Calculated properties

[DFT-HSE06] Y2Ni2Sn (Immm), r2SCAN structure, axes a < b < c: mean Fermi velocity = 5.32 ×10⁵ m/s